Computed values

Mn in place of Ga or In at the interface of In0.25Ga0.75N on GaN(0001), 2.85×10¹⁴ per cm² / DFT (r2SCAN) (remark: a nearly equal site gives another shift) / energy of segregation to the interface from within GaN -0.17 eV / energy of segregation to the interface from within In0.25Ga0.75N 0.04 eV / energy of partitioning from GaN into In0.25Ga0.75N -0.20 eV / change in the band offsets of In0.25Ga0.75N relative to GaN 0.12 eV